Crystal, System, Theory, Remark, "Zn 2p3/2 core-level binding energy (CLBE, from the surface's pre-adsorption vacuum level, aligned to one measured peak) [eV]"
clean wurtzite ZnO(10-10), "surface Zn atom (bonded to H and 3 O; 0.1 Å above the adsorbate-free surface's top heavy atom) beside reacted Si2H6 (split into H4Si2 (on O and Zn) and 2 × H (on Zn)), coverage = 0.75/nm2", r2SCAN ΔSCF on r2SCAN+rVV10 geometries, "its lab check passed, but had no case like this; its calibration, in a metal, may not carry over; other products may be lower", 1026.96